Relaxed structures from a DFT study of SiH2Br adsorbed on Si-terminated hexagonal MoSi2(10-11)

They can include metastable forms and reference structures, such as a clean host or a free molecule. Learned potentials proposed many of the starting structures, and made any amorphous part.

A slab (BrH2Mo18Si43), relaxed in rev-vdW-DF2 with the first 27 atoms held:
64
Lattice="10.3614 0 0 -1.1248 10.3002 0 0 0 22.5" pbc="T T F"
Si 4.466 0.665 6
Si 9.451 2.389 6.018
Si 7.545 4.098 6
Si 2.169 5.822 6.018
Si 0.262 7.532 6
Si 5.248 9.255 6.018
Si 1.502 1.751 6.596
Si 4.58 5.184 6.596
Si 7.659 8.617 6.596
Si 7.383 1.099 7.139
Mo 5.476 2.832 7.148
Si 0.1 4.532 7.139
Mo 8.555 6.265 7.148
Si 3.179 7.965 7.139
Mo 1.273 9.699 7.148
Mo 9.818 0.487 7.717
Mo 2.536 3.92 7.717
Mo 5.614 7.354 7.717
Si 3.408 1.566 8.296
Mo 8.417 3.292 8.287
Si 6.487 4.999 8.296
Mo 1.134 6.726 8.287
Si -0.796 8.433 8.296
Mo 4.213 10.159 8.287
Si 0.491 2.657 8.839
Si 3.57 6.09 8.839
Si 6.649 9.524 8.839
Si 1.393 0.364 9.359
Si 6.367 2.103 9.413
Si 4.459 3.803 9.392
Si 9.441 5.537 9.417
Si 7.546 7.236 9.368
Si 2.171 8.969 9.418
Si 8.762 1.47 10.023
Si 1.484 4.905 10.077
Si 4.57 8.328 10.059
Mo 2.356 2.538 10.535
Mo 5.426 5.976 10.492
Mo 8.497 9.425 10.485
Si 7.351 4.267 10.612
Si 0.067 7.686 10.556
Si 4.262 0.859 10.671
Mo 6.721 0.193 11.094
Mo 9.769 3.631 11.122
Mo 2.496 7.05 11.186
Mo 8.35 6.505 11.604
Mo 1.008 9.877 11.576
Mo 5.347 3.074 11.695
Si 0.225 1.279 11.81
Si 6.459 8.174 11.836
Si 3.357 4.664 11.851
Si 7.766 2.312 12.19
Si 0.362 5.855 12.237
Si 3.403 9.249 12.23
Si 1.335 3.523 12.815
Si 4.519 6.914 12.804
Si 9.37 8.581 12.818
Si 8.748 0.011 12.863
Si 6.369 5.468 12.869
Si 2.439 1.489 13.085
H 5.835 3.91 13.263
Si 4.558 2.093 13.883
Br 4.107 10.221 14.661
H 4.605 2.739 15.235
